| formula | functional | bond length r(Sc–Br) (reactant 1, reacting bond) [Å] | first-reactant Mayer bond order for the Sc–Br bond that undergoes reaction | Sc partial charge in the first reactant (Hirshfeld scheme) [e] | H–O interatomic distance for the bond undergoing reaction in the second reactant [Å] | Mayer bond index for the H-O bond that reacts in the second reactant |
|---|---|---|---|---|---|---|
| gas-phase reaction Sc(CH3O)Br2 + CH3OH → Sc(CH3O)2Br + HBr | ωB97X-D3(BJ) | 2.45 | 1.01 | 0.68 | 0.96 | 0.98 |